Computed values

When Al2 Cr1 O6 Sc1 (space group R3) is calculated with r2SCAN+U, the density is 4.30 g/cm³ and the energy above competing phases is 57 meV/atom.

We ran r²SCAN on Ga4 Ir2 Mn1 (space group I4$_{1}$/a) and found that its density is 10.30 g/cm³, its energy above competing phases is 113 meV/atom, its cohesive energy is 4.46 eV/atom and its states at Fermi level is 0.25 per eV per atom.

When Co1 Os1 Re1 (space group Ama2) is calculated with r²SCAN, the density is 18.45 g/cm³, the energy above competing phases is 69 meV/atom, the cohesive energy is 6.79 eV/atom and the states at Fermi level is 0.42 per eV per atom.

When CH$_{3}$SI (space group P2$_{1}$) is calculated with rev-vdW-DF2, the density is 2.84 g/cm³.